Calculated properties

Ca2Co2O5 (P4/mmm) | PBEsol+SOC (remark: not the ground state) | largest orbital moment on one atom, in size: 0.077 μB
PuPt3 (Pm-3m) | r2SCAN+SOC | largest orbital moment on one atom, in size: 1.557 μB
PrNi5 (P6/mmm), under biaxial strain of +0.8% in the (0001) plane | PBEsol+SOC | largest orbital moment on one atom, in size: 1.194 μB
LuFeC2 (P4/nmm) | PBEsol+SOC | largest orbital moment on one atom, in size: 0.044 μB
WAgCoCu (F-43m) | PBEsol+SOC | largest orbital moment on one atom, in size: 0.060 μB
MnAl2 (P4/mmm), parallel spin alignment | AM05+SOC | largest orbital moment on one atom, in size: 0.009 μB